First-principles data

r²SCAN predicts that CeRhZn [Pnma, no. 62] has an electrons per atom (filled shells, Zn 3d) of 9.9 and a band centre from the Fermi level (filled shells, Zn 3d) of -7.21 eV.

r2SCAN+rVV10 gives FrTlI2 [R-3m, no. 166] an electrons per atom (filled shells, Tl 6s) of 2.0, a band centre from the valence band top (filled shells, Tl 6s) of -3.66 eV, an electrons per atom (filled shells, Tl 6p) of 0.9, an electrons per atom (filled shells, I 5p) of 5.5 and a band centre from the valence band top (filled shells, I 5p) of -0.98 eV.

r²SCAN predicts that CrFeRh2 [Pmmm, no. 47] has an electrons per atom (filled shells, Cr 3d) of 4.9, a band centre from the Fermi level (filled shells, Cr 3d) of -2.20 eV, an electrons per atom (filled shells, Fe 3d) of 6.4, a band centre from the Fermi level (filled shells, Fe 3d) of -3.75 eV, an electrons per atom (filled shells, Rh 4d) of 8.3 and a band centre from the Fermi level (filled shells, Rh 4d) of -2.98 eV.

r²SCAN gives La2NiRh3Ge4 [P-4m2] an electrons per atom (filled shells, La 5d) of 2.1, a band centre from the Fermi level (filled shells, La 5d) of -2.69 eV, an electrons per atom (filled shells, La 4f) of 0.2, a band centre from the Fermi level (filled shells, La 4f) of -1.86 eV, an electrons per atom (filled shells, Ni 3d) of 8.8 and a band centre from the Fermi level (filled shells, Ni 3d) of -2.11 eV.

r²SCAN predicts that HoRh4B4 [P4_2/nmc, no. 137] has an electrons per atom (filled shells, Ho 5d) of 1.9, a band centre from the Fermi level (filled shells, Ho 5d) of -3.64 eV, an electrons per atom (filled shells, Rh 4d) of 8.1, a band centre from the Fermi level (filled shells, Rh 4d) of -3.61 eV, an electrons per atom (filled shells, B 2p) of 2.4 and a band centre from the Fermi level (filled shells, B 2p) of -4.80 eV.

r²SCAN gives La2RhGe3 [P6/mmm, no. 191] an electrons per atom (filled shells, La 5d) of 2.0, a band centre from the Fermi level (filled shells, La 5d) of -2.39 eV, an electrons per atom (filled shells, La 4f) of 0.2, a band centre from the Fermi level (filled shells, La 4f) of -1.62 eV, an electrons per atom (filled shells, Rh 4d) of 8.4 and a band centre from the Fermi level (filled shells, Rh 4d) of -2.32 eV.

r²SCAN gives Ta2W [Cmcm, no. 63] an electrons per atom (filled shells, Ta 5d) of 4.0, a band centre from the Fermi level (filled shells, Ta 5d) of -1.97 eV, an electrons per atom (filled shells, W 5d) of 5.0 and a band centre from the Fermi level (filled shells, W 5d) of -1.98 eV.

r²SCAN predicts that GdIn [P4/mmm, no. 123] has an electrons per atom (filled shells, Gd 5d) of 2.2, a band centre from the Fermi level (filled shells, Gd 5d) of -1.76 eV, an electrons per atom (filled shells, Gd 4f) of 7.0, a band centre from the Fermi level (filled shells, Gd 4f) of -5.54 eV, an electrons per atom (filled shells, In 5s) of 1.1 and a band centre from the Fermi level (filled shells, In 5s) of -5.52 eV.

r2SCAN+rVV10 predicts that Rb2NpS4 [I4/mmm] has an electrons per atom (filled shells, Rb 4p) of 6.0, a band centre from the valence band top (filled shells, Rb 4p) of -10.15 eV, an electrons per atom (filled shells, Np 6d) of 2.9, an electrons per atom (filled shells, Np 5f) of 4.0, a band centre from the valence band top (filled shells, Np 5f) of -1.36 eV and an electrons per atom (filled shells, S 3p) of 4.5.

r2SCAN+U+rVV10 predicts that Ca2YbCu2O4Br2 [I4/mmm] has an electrons per atom (filled shells, Yb 5d) of 1.1, a band centre from the Fermi level (filled shells, Yb 5d) of -4.91 eV, an electrons per atom (filled shells, Yb 4f) of 13.5, a band centre from the Fermi level (filled shells, Yb 4f) of -1.49 eV, an electrons per atom (filled shells, Cu 3d) of 9.4 and a band centre from the Fermi level (filled shells, Cu 3d) of -3.94 eV.

r²SCAN gives LaNiGe3 [I4mm, no. 107] an electrons per atom (filled shells, La 5d) of 2.2, a band centre from the Fermi level (filled shells, La 5d) of -3.54 eV, an electrons per atom (filled shells, La 4f) of 0.2, a band centre from the Fermi level (filled shells, La 4f) of -1.80 eV, an electrons per atom (filled shells, Ni 3d) of 8.9 and a band centre from the Fermi level (filled shells, Ni 3d) of -2.50 eV.

r²SCAN gives β-pyrochlore RbOs2O6 an electrons per atom (filled shells, Rb 4p) of 6.0, a band centre from the Fermi level (filled shells, Rb 4p) of -10.60 eV, an electrons per atom (filled shells, Os 5d) of 5.2, a band centre from the Fermi level (filled shells, Os 5d) of -5.00 eV, an electrons per atom (filled shells, O 2p) of 4.8 and a band centre from the Fermi level (filled shells, O 2p) of -4.51 eV.

r²SCAN predicts that La3Pt4Ga7 [C2/m] has an electrons per atom (filled shells, Ga 4s) of 1.1, a band centre from the Fermi level (filled shells, Ga 4s) of -6.42 eV, an electrons per atom (filled shells, Ga 4p) of 2.0 and a band centre from the Fermi level (filled shells, Ga 4p) of -3.23 eV.

r²SCAN predicts that Nb2VRu3 [Pmma, no. 51] has an electrons per atom (filled shells, Nb 4d) of 4.1, a band centre from the Fermi level (filled shells, Nb 4d) of -2.92 eV, an electrons per atom (filled shells, V 3d) of 3.7, a band centre from the Fermi level (filled shells, V 3d) of -2.83 eV, an electrons per atom (filled shells, Ru 4d) of 7.3 and a band centre from the Fermi level (filled shells, Ru 4d) of -3.13 eV.

r²SCAN gives Zr6Ga3C2N [C2/m, no. 12] an electrons per atom (filled shells, C 2p) of 3.2, a band centre from the Fermi level (filled shells, C 2p) of -3.53 eV, an electrons per atom (filled shells, N 2p) of 4.1 and a band centre from the Fermi level (filled shells, N 2p) of -5.02 eV.

r2SCAN+U predicts that CoNb3(PO4)6 [P1] has an electrons per atom (filled shells, Co 3d) of 6.7, a band centre from the valence band top (filled shells, Co 3d) of -4.62 eV, an electrons per atom (filled shells, Nb 4d) of 2.5, a band centre from the valence band top (filled shells, Nb 4d) of -4.68 eV, an electrons per atom (filled shells, P 3p) of 1.0 and a band centre from the valence band top (filled shells, P 3p) of -5.18 eV.

r²SCAN gives ScPdCuSn [F-43m, no. 216] an electrons per atom (filled shells, Sn 5s) of 1.4, a band centre from the Fermi level (filled shells, Sn 5s) of -8.31 eV, an electrons per atom (filled shells, Sn 5p) of 3.3 and a band centre from the Fermi level (filled shells, Sn 5p) of -3.47 eV.

r²SCAN predicts that La2FeCuN [P4/mmm] has an electrons per atom (filled shells, Cu 3d) of 9.7, a band centre from the Fermi level (filled shells, Cu 3d) of -2.94 eV, an electrons per atom (filled shells, N 2p) of 4.1 and a band centre from the Fermi level (filled shells, N 2p) of -4.35 eV.

r²SCAN predicts that Bi2ScAlO6 [P2_1/c, no. 14] has an electrons per atom (filled shells, Al 3p) of 0.6, a band centre from the valence band top (filled shells, Al 3p) of -4.44 eV, an electrons per atom (filled shells, O 2p) of 5.0 and a band centre from the valence band top (filled shells, O 2p) of -2.90 eV.

r²SCAN predicts that RbAu4In6 [P-6m2] has an electrons per atom (filled shells, Rb 4p) of 6.0, a band centre from the Fermi level (filled shells, Rb 4p) of -12.00 eV, an electrons per atom (filled shells, Au 5d) of 9.6, a band centre from the Fermi level (filled shells, Au 5d) of -4.93 eV, an electrons per atom (filled shells, In 5s) of 1.3 and a band centre from the Fermi level (filled shells, In 5s) of -5.24 eV.

r2SCAN+rVV10 predicts that AgTaS3 [P2_1/m, no. 11] has an electrons per atom (filled shells, Ag 4d) of 9.8, a band centre from the valence band top (filled shells, Ag 4d) of -3.92 eV, an electrons per atom (filled shells, Ta 5d) of 3.6, an electrons per atom (filled shells, S 3p) of 4.5 and a band centre from the valence band top (filled shells, S 3p) of -3.28 eV.

r2SCAN+rVV10 gives K5BaNbAs4 [Cc, no. 9] an electrons per atom (filled shells, K 3p) of 6.0, a band centre from the valence band top (filled shells, K 3p) of -14.37 eV, an electrons per atom (filled shells, Ba 5p) of 6.0, a band centre from the valence band top (filled shells, Ba 5p) of -13.16 eV, an electrons per atom (filled shells, Nb 4d) of 4.1 and an electrons per atom (filled shells, As 4s) of 1.7.

r²SCAN predicts that Rh3Si2 [P-3m1, no. 164] has an electrons per atom (filled shells, Rh 4d) of 8.4, a band centre from the Fermi level (filled shells, Rh 4d) of -3.20 eV, an electrons per atom (filled shells, Si 3p) of 2.6 and a band centre from the Fermi level (filled shells, Si 3p) of -4.78 eV.

r²SCAN gives Sc2RuCuGa4 [Amm2] an electrons per atom (filled shells, Sc 3d) of 1.8, a band centre from the Fermi level (filled shells, Sc 3d) of -1.93 eV, an electrons per atom (filled shells, Ru 4d) of 7.5, a band centre from the Fermi level (filled shells, Ru 4d) of -2.08 eV, an electrons per atom (filled shells, Cu 3d) of 9.6 and a band centre from the Fermi level (filled shells, Cu 3d) of -3.66 eV.